Simulation summary

Task: estimate the r2SCAN result for Ru6Ga5Ge (P-3m1).
Answer: shear modulus 99 GPa and Young's modulus 259 GPa

Q: What does r²SCAN+U give for Cu2CoSiO5 (P21, No. 4)?
A: The largest atomic moment is 2.60 μB, the magnetisation is 0.00 T and the lead of parallel spins over the best other order is -23 meV per magnetic atom.

Q: What does Boltzmann equation in PET-MAD, on a structure that the potential relaxed and DFT didn't give for TaON (P21/c, No. 14) (temperature: 300)?
A: The share of the lattice thermal conductivity that is tunnelling between modes at 300 K by the Boltzmann equation in a learned potential is 1.32 %, the share of the heat-carrying phonons' scattering that is by four-phonon collisions at 300 K by the Boltzmann equation in a learned potential is 2.3 %, the free path beyond which half of the heat is carried at 300 K by the Boltzmann equation in a learned potential is 55.6 nm, the lattice thermal conductivity along a at 300 K by the Boltzmann equation in a learned potential is 20.81 W/(m K), the lattice thermal conductivity along b at 300 K by the Boltzmann equation in a learned potential is 22.78 W/(m K) and the lattice thermal conductivity along c at 300 K by the Boltzmann equation in a learned potential is 22.17 W/(m K).

Q: What does r²SCAN+rVV10 give for defect chalcopyrite CdIn2Te4 (I-4)?
A: The lowest optical vibration at Γ is 46 cm⁻¹, the highest vibration at Γ, with the longitudinal shift is 185 cm⁻¹ and the largest principal static permittivity is 11.8.

Task: estimate the Meep, on r²SCAN result for Na2Pd6B (Fm-3m, No. 225).
Answer: wire-grid extinction ratio at 365 nm 18.8 dB and wire-grid transmittance at 365 nm 63 %

Q: What does r2SCAN give for MgZn2-type DyMg2?
A: The density is 4.55 g/cm³, the energy above competing phases is -2 meV/atom and the states at Fermi level is 0.91 per eV per atom.

Task: estimate the r2SCAN result for Tl3Pb (P63/mmc, No. 194).
Answer: energy of formation 0.01 eV per atom

Task: estimate the r2SCAN result for Mg2Si2SbP3 (C2, No. 5).
Answer: shear modulus 33 GPa and Young's modulus 84 GPa

Q: What does strained cells' stresses (r²SCAN+rVV10) give for MgIn2GeN4 (I-42m, No. 121)?
A: The longitudinal modulus, as AMSET was given it is 244 GPa.

Task: estimate the r2SCAN result for CuSn2As3 (Cc).
Answer: density 5.69 g/cm³, energy above competing phases -48 meV/atom, cohesive energy 3.27 eV/atom and states at Fermi level 0.01 per eV per atom

Q: What does r²SCANh give for Mg4HgS5 (R3m)?
A: The computed least direct gap is 2.30 eV, the computed band gap with spin-orbit coupling is 2.28 eV, the density is 3.27 g/cm³ and the energy above competing phases is 37 meV/atom.

Q: What does r²SCAN+rVV10 give for Ce3Pt3Sb4 (I-43d)?
A: The volume is 23.4 Å³ per atom.

Task: estimate the r²SCAN+rVV10 result for Y2CS (R-3m, No. 166) (remark: without scattering by electrons).
Answer: lattice thermal conductivity along a at 300 K by the Boltzmann equation in r2SCAN 15.02 W/(m K), lattice thermal conductivity along b at 300 K by the Boltzmann equation in r2SCAN 15.02 W/(m K), lattice thermal conductivity along c at 300 K by the Boltzmann equation in r2SCAN 11.48 W/(m K), mean lattice thermal conductivity with one isotope of each element at 300 K by the Boltzmann equation in r2SCAN 13.92 W/(m K) and lattice thermal conductivity in its best direction at 300 K by the Boltzmann equation in r2SCAN 15.02 W/(m K)

Q: What does HSE06 give for Sn5Se7 (C2/m)?
A: The computed band gap is 0.00 eV.

Q: What does HSE06 give for PbSc2S4 (Pnma, No. 62)?
A: The computed least direct gap is 2.61 eV.

Task: estimate the HSE06 result for Bi4ZnO9 (P2/c, No. 13).
Answer: computed band gap 2.38 eV

Task: estimate the r2SCAN result for Nb3Cu (P4/nmm, No. 129).
Answer: energy of formation 0.03 eV per atom

Q: What does r²SCAN+U give for Cu2Mg3(AsO4)4 (P1, No. 1)?
A: The net moment is 0.00 μB per atom.

Q: What does r²SCAN+rVV10 give for the (110) surface of Ag2CdSiS4 (Pmn21)?
A: The surface energy is 0.41 J/m².

Q: What does Boltzmann equation in r²SCAN give for half-Heusler LiMgSb (F-43m)?
A: The share of the lattice thermal conductivity that is tunnelling between modes at 300 K by the Boltzmann equation in r2SCAN is 0.85 %, the ratio of the best direction's lattice thermal conductivity to the worst's at 300 K by the Boltzmann equation in r2SCAN is 1.00, the lattice thermal conductivity in r2SCAN at 300 K in the worst direction is 10.7 W/(m K), the mean width of the phonons, as a share of their frequency, at 300 K by the Boltzmann equation in r2SCAN is 1.59 % and the mean lattice thermal conductivity at 300 K by the Boltzmann equation in r2SCAN is 10.70 W/(m K).

Q: What does r²SCAN+rVV10 with the gap of HSE06, with independent particles give for CdZnTeS (R3m, No. 160)?
A: The highest principal refractive index at 1550 nm is 2.56.

Q: What does AMSET (on r²SCAN's bands) give for Zn3TeSe2 (Imm2, No. 44) (wavelength: 580, thickness: 500, diameter: 5, bias: 0, gap: HSE06, bands: semilocal)?
A: The mobility of electrons in the photodiode is 544.1 cm²/(V s) and the mobility of holes in the photodiode is 81.5 cm²/(V s).

Task: estimate the r2SCAN result for Sc3ZrO (Cm, No. 8).
Answer: largest atomic moment 0.52 μB, magnetisation 0.00 T, size of the spin polarisation at Fermi level 0.00 % and lead of parallel spins over the best other order -21 meV per magnetic atom

Task: estimate the r2SCAN result for TiW7 (Im-3m, No. 229).
Answer: shear modulus 133 GPa and Young's modulus 347 GPa

Task: estimate the r2SCAN result for the (112) surface plane of LiNdSb2 (P4/nmm, No. 129).
Answer: surface energy 0.75 J/m²

Q: What does r²SCAN with independent particles and HSE06's gap, at 589 nm give for β-MgMoO4 (C2/m)?
A: The birefringence at 589 nm, if that lies below the direct gap is 0.034 and the refractive index at 589 nm, if that lies below the direct gap is 1.95.

Q: What does r²SCAN+rVV10 give for the (201) surface plane of Cr2F5 (C2/c, No. 15)?
A: The surface energy is 0.80 J/m².

Task: estimate the r2SCAN result for Cr3S4-type FeTi2S4.
Answer: energy of formation -1.33 eV per atom

Q: What does r2SCAN give for SmTaN2 (Pnma)?
A: The volume is 13.1 Å³ per atom.

Task: estimate the r2SCAN result for Sc11Ga10 (I4/mmm, No. 139).
Answer: volume 19.7 Å³ per atom

Task: estimate the the Boltzmann equation for a metal (r²SCAN, scaled by Ziman's formula, with PBEsol's spin-orbit correction) result for HfCu4Be (R3m, No. 160).
Answer: phonon-limited resistivity at 77 K by Ziman's formula in r2SCAN, with any correction for spin-orbit coupling 2.50 μΩ cm

Q: What does r²SCAN+rVV10 give for AgCu2PS4 (Pmn21, No. 31)?
A: The density is 4.49 g/cm³, the energy above competing phases is -2 meV/atom and the cohesive energy is 3.75 eV/atom.